With HSE06 hybrid DFT, we obtain for an O vacancy with added H near the interface of Al2O3 on GaN(0001) (2.7 Å into the amorphous Al2O3 from interface 1, the Ga face, (0001), of GaN against Al2O3) (remark: one site in one model; shallow levels aren't counted; the passivant doesn't stay bonded at the defect; includes a wider rearrangement of the stack; its depth differs with its charge) a stable charge state q at E<sub>F</sub> = E<sub>V</sub> (GaN) of 3 e and a thermodynamically stable charge state at E<sub>F</sub> = E<sub>CBM</sub> in GaN of 1 e.

With HISS, we obtain for interstitial O near SiO<sub>2</sub>-covered polar faces of GaN (0.8 Å into the amorphous SiO2 from interface 1, the Ga face, (0001), of GaN against SiO2, bonded to 2 Ga + 1 Si at charge +1, bonded to 1 Ga + 1 Si at charge -2) (remark: one site in one model; shallow levels aren't counted; the defect moves or rebonds away from this site) a stable charge state q at E<sub>F</sub> = E<sub>V</sub> (GaN) of 1 e and a thermodynamically stable charge state at E<sub>F</sub> = E<sub>CBM</sub> in GaN of -2 e.

With r2SCAN meta-GGA, we obtain for Si on Ga's site with added H near the interface of pseudomorphic Al0.25Ga0.75N on GaN(0001) (4.2 Å into the Al0.25Ga0.75N from interface 1, the Ga face, (0001), of GaN against Al0.25Ga0.75N) (remark: one site in one model; shallow levels aren't counted; the passivant doesn't stay bonded at the defect; its depth differs with its charge) a stable charge state q at E<sub>F</sub> = E<sub>V</sub> (GaN) of 2 e and a thermodynamically stable charge state at E<sub>F</sub> = E<sub>CBM</sub> in GaN of 0.00 e.

Calculations on an N vacancy near the Si<sub>3</sub>N<sub>4</sub>/polar-GaN interfaces (3.7 Å into the amorphous Si3N4 from interface 1, the Ga face, (0001), of GaN against Si3N4, at a site bonded to 3 Si) with TASK (remark: one site in one model; shallow levels aren't counted; a nearby site is lower; a lower state of another sort isn't counted; the defect moves or rebonds away from this site; includes a wider rearrangement of the stack; probably a metastable form) yield a stable charge state q at E<sub>F</sub> = E<sub>V</sub> (GaN) of 3 e.

Calculations on near-interfacial oxygen vacancy in the Al<sub>2</sub>SiO<sub>5</sub>/GaN(0001) system (2.5 Å into the amorphous Al2SiO5 from interface 2, the N face, (000-1), of GaN against Al2SiO5, at a site bonded to 1 Al + 1 Si) with TASK (remark: one site in one model; shallow levels aren't counted; a nearby site is lower; a lower state of another sort isn't counted; a lower structure may be missing) yield a stable charge state q at E<sub>F</sub> = E<sub>V</sub> (GaN) of 2 e and a thermodynamically stable charge state at E<sub>F</sub> = E<sub>CBM</sub> in GaN of 0.00 e.

Calculations on an O-vacancy–2H complex near the interface of a HfO<sub>2</sub> overlayer on GaN(0001) (0.8 Å into the amorphous HfO2 from interface 1, the Ga face, (0001), of GaN against HfO2) with r2SCAN meta-GGA (remark: one site in one model; shallow levels aren't counted; the passivant doesn't stay bonded at the defect; includes a wider rearrangement of the stack) yield a stable charge state q at E<sub>F</sub> = E<sub>V</sub> (GaN) of 4 e and a thermodynamically stable charge state at E<sub>F</sub> = E<sub>CBM</sub> in GaN of 0.00 e.

Calculations on gallium vacancy in the vicinity of the interface between a pseudomorphic Al<sub>0.5</sub>Ga<sub>0.5</sub>N layer and GaN(0001) (4.1 Å into the Al0.5Ga0.5N from interface 1, the Ga face, (0001), of GaN against Al0.5Ga0.5N, at a site bonded to 4 N) with TASK (remark: one site in one model; shallow levels aren't counted) yield a stable charge state q at E<sub>F</sub> = E<sub>V</sub> (GaN) of 0.00 e and a thermodynamically stable charge state at E<sub>F</sub> = E<sub>CBM</sub> in GaN of -3 e.